DFT results

the dissociation of adsorbed BHCl into adsorbed BH and Cl on Ir(111) was studied in harmonic transition-state theory on rev-vdW-DF2 (remark: this method missed its lab check on barriers), where its log10 of the forward rate constant in s⁻¹ (200 °C) equals 12.1, its log10 of the forward rate constant in s⁻¹ (300 °C) equals 12.3, its log10 of the forward rate constant in s⁻¹ (400 °C) equals 12.4 and its log10 of the backward rate constant in s⁻¹ (300 °C, per site at unit coverages) equals 7.0. the reaction Ru(C6H6)* → Ru(cyclo[CCHCHCHCHCH])* + H* on Ru(10-11) was studied in harmonic transition-state theory on r2SCAN+rVV10//rev-vdW-DF2 (remark: the same calculation in rev-vdW-DF2 missed its lab check on barriers), where its log10 of the forward rate constant in s⁻¹ (200 °C) equals 5.9, its log10 of the forward rate constant in s⁻¹ (300 °C) equals 7.2, its log10 of the forward rate constant in s⁻¹ (400 °C) equals 8.2 and its log10 of the backward rate constant in s⁻¹ (300 °C, per site at unit coverages) equals 3.6. SiBr2* decomposition to SiBr* + Br* on the Si termination of C49-TiSi2(021) in the a < c < b cell setting was studied in harmonic transition-state theory on r2SCAN+rVV10//rev-vdW-DF2 (remark: the same calculation in rev-vdW-DF2 missed its lab check on barriers; the surface itself rearranges), where its log10 of the forward rate constant in s⁻¹ (200 °C) equals 8.7, its log10 of the forward rate constant in s⁻¹ (300 °C) equals 9.4, its log10 of the forward rate constant in s⁻¹ (400 °C) equals 9.9, its log10 of the backward rate constant in s⁻¹ (300 °C, per site at unit coverages) equals 2.0 and its log10 of the reaction probability per collision from the gas (300 °C) equals 0.0. Within harmonic transition-state theory on r2SCAN+rVV10//rev-vdW-DF2, the dissociation of adsorbed C2H2 into 2 adsorbed CH on Rh(111) with 3.0 preadsorbed CHC per nm² (1.01 nm² cell) (remark: the same calculation in rev-vdW-DF2 missed its lab check on clean surfaces' barriers; the slab's lower magnetic state isn't used) is found to have a log10 of the forward rate constant in s⁻¹ (200 °C) of 4.0, a log10 of the forward rate constant in s⁻¹ (300 °C) of 5.5, a log10 of the forward rate constant in s⁻¹ (400 °C) of 6.6 and a log10 of the backward rate constant in s⁻¹ (300 °C, per site at unit coverages) of 2.5. Al(C2H5)_ads → Al_ads + C2H5_ads on Al/Ni-terminated NiAl(110) was studied in harmonic transition-state theory on RPBE//rev-vdW-DF2, where its log10 of the forward rate constant in s⁻¹ (200 °C) equals -7.1, its log10 of the forward rate constant in s⁻¹ (300 °C) equals -3.8, its log10 of the forward rate constant in s⁻¹ (400 °C) equals -1.4 and its log10 of the backward rate constant in s⁻¹ (300 °C, per site at unit coverages) equals 9.4. Within harmonic transition-state theory on r2SCAN+rVV10//rev-vdW-DF2, cyclo[CH2CH2CH2CHCHCH]* → chd* + H* on Mo(321) (chd: 1,3-cyclohexadiene) (remark: the same calculation in rev-vdW-DF2 missed its lab check on barriers) is found to have a log10 of the forward rate constant in s⁻¹ (200 °C) of 10.0, a log10 of the forward rate constant in s⁻¹ (300 °C) of 10.6, a log10 of the forward rate constant in s⁻¹ (400 °C) of 11.0 and a log10 of the backward rate constant in s⁻¹ (300 °C, per site at unit coverages) of 4.0. Within harmonic transition-state theory on rev-vdW-DF2, the elementary step SiH3F* + * → SiH3* + F* on CoSi2(111) with Si termination (remark: this method missed its lab check on barriers) is found to have a log10 of the forward rate constant in s⁻¹ (200 °C) of 3.7, a log10 of the forward rate constant in s⁻¹ (300 °C) of 5.2, a log10 of the forward rate constant in s⁻¹ (400 °C) of 6.2, a log10 of the backward rate constant in s⁻¹ (300 °C, per site at unit coverages) of 0.9 and a log10 of the reaction probability per collision from the gas (300 °C) of -7.6. the reaction TiH(NH2)Cl* → Ti(NH2)Cl* + H* on N/Ti-terminated TiN(100) was studied in harmonic transition-state theory on rev-vdW-DF2 (remark: this method missed its lab check on barriers), where its log10 of the forward rate constant in s⁻¹ (200 °C) equals 0.6, its log10 of the forward rate constant in s⁻¹ (300 °C) equals 2.8, its log10 of the forward rate constant in s⁻¹ (400 °C) equals 4.4 and its log10 of the backward rate constant in s⁻¹ (300 °C, per site at unit coverages) equals 10.1. Within harmonic transition-state theory on optB88-vdW//rev-vdW-DF2, CH3CH2CH2CH* dissociation to CH3CH2CH2C* + H* on the RhAl(110) surface exposing both Al and Rh (remark: the same calculation in rev-vdW-DF2 missed its lab check on barriers) is found to have a log10 of the forward rate constant in s⁻¹ (200 °C) of 8.1, a log10 of the forward rate constant in s⁻¹ (300 °C) of 9.0, a log10 of the forward rate constant in s⁻¹ (400 °C) of 9.7 and a log10 of the backward rate constant in s⁻¹ (300 °C, per site at unit coverages) of 6.7. the reaction Cu(dmap)2* → Cu(CH3N(CH3)CH2C(CH3)O)(dmap)* + H* on Al-terminated θ-CuAl2(001) precovered with 1.1 dmap per nm² (1.83 nm² cell, dmap: 1-dimethylamino-2-propoxide) was studied in harmonic transition-state theory on r2SCAN+rVV10//rev-vdW-DF2 (remark: the same calculation in rev-vdW-DF2 missed its lab check on clean surfaces' barriers; the surface itself rearranges; may be too fast, as any rise to the separated fragments isn't counted), where its log10 of the forward rate constant in s⁻¹ (200 °C) equals -1.4, its log10 of the forward rate constant in s⁻¹ (300 °C) equals 1.2, its log10 of the forward rate constant in s⁻¹ (400 °C) equals 3.0 and its log10 of the reaction probability per collision from the gas (300 °C, if the layer doesn't block it) equals 0.0. Within harmonic transition-state theory on optB88-vdW//rev-vdW-DF2, the elementary step Al(CH3CH(CH2)CH3)F* → CH3CH(CH2)CH3* + AlF* on RuAl(100) (Al termination) (remark: the same calculation in rev-vdW-DF2 missed its lab check on barriers) is found to have a log10 of the forward rate constant in s⁻¹ (200 °C) of 4.7, a log10 of the forward rate constant in s⁻¹ (300 °C) of 6.1, a log10 of the forward rate constant in s⁻¹ (400 °C) of 7.1 and a log10 of the backward rate constant in s⁻¹ (300 °C, per site at unit coverages) of 8.0. the dissociation step SiHN(CH3)2(a) → N(CH3)2(a) + SiH(a) on the Si-terminated (10-11) slab of hexagonal MoSi2 was studied in harmonic transition-state theory on r2SCAN+rVV10//rev-vdW-DF2 (remark: the same calculation in rev-vdW-DF2 missed its lab check on barriers), where its log10 of the forward rate constant in s⁻¹ (200 °C) equals 7.6, its log10 of the forward rate constant in s⁻¹ (300 °C) equals 8.6, its log10 of the forward rate constant in s⁻¹ (400 °C) equals 9.4 and its log10 of the backward rate constant in s⁻¹ (300 °C, per site at unit coverages) equals 6.9. the reaction Ni(EtCp)* → Ni(cyclo[C(CHCH3)CHCHCHCH])* + H* on Ni-terminated δ-Ni2Si(100) (axes b < a < c) was studied in harmonic transition-state theory on rev-vdW-DF2 (remark: this method missed its lab check on barriers; the barrier may be too low, as DFT didn't follow the whole path), where its log10 of the forward rate constant in s⁻¹ (200 °C) equals 11.2, its log10 of the forward rate constant in s⁻¹ (300 °C) equals 11.5, its log10 of the forward rate constant in s⁻¹ (400 °C) equals 11.7 and its log10 of the backward rate constant in s⁻¹ (300 °C, per site at unit coverages) equals 8.7. surface decomposition of WOI3* to WOI2* + I* on the Si termination of tetragonal-phase WSi2(112) was studied in harmonic transition-state theory on RPBE//rev-vdW-DF2 (remark: the surface itself rearranges), where its log10 of the forward rate constant in s⁻¹ (200 °C) equals 12.5, its log10 of the forward rate constant in s⁻¹ (300 °C) equals 12.4, its log10 of the forward rate constant in s⁻¹ (400 °C) equals 12.4 and its log10 of the backward rate constant in s⁻¹ (300 °C, per site at unit coverages) equals 4.7. the conversion of adsorbed ScCl3 and adsorbed AlH2 into adsorbed AlH2Cl and adsorbed ScCl2 on Al/Sc-terminated Al3Sc(111) was studied in harmonic transition-state theory on rev-vdW-DF2 (remark: this method missed its lab check on barriers; the saddle is only one stage's, and another may be higher; DFT didn't follow the whole path), where its log10 of the forward rate constant in s⁻¹ (200 °C, per site at unit coverages) equals 2.6, its log10 of the forward rate constant in s⁻¹ (300 °C, per site at unit coverages) equals 4.5, its log10 of the forward rate constant in s⁻¹ (400 °C, per site at unit coverages) equals 5.8 and its log10 of the backward rate constant in s⁻¹ (300 °C, per site at unit coverages) equals 13.1. the reaction CH2NH* → CHNH* + H* on Al-terminated γ-TiAl(110) was studied in harmonic transition-state theory on r2SCAN+rVV10//rev-vdW-DF2 (remark: the same calculation in rev-vdW-DF2 missed its lab check on barriers; the slab's lower magnetic state isn't used), where its log10 of the forward rate constant in s⁻¹ (200 °C) equals 10.3, its log10 of the forward rate constant in s⁻¹ (300 °C) equals 10.9, its log10 of the forward rate constant in s⁻¹ (400 °C) equals 11.2, its log10 of the backward rate constant in s⁻¹ (300 °C, per site at unit coverages) equals 6.2 and its log10 of the reaction probability per collision from the gas (300 °C) equals 0.0.